Simulation summary

Formula & Symmetry & Theory & Cell volume per atom [Å³/atom] \\
\hline
NaMnBr3 & R-3 & r2SCAN+U & 27.8 \\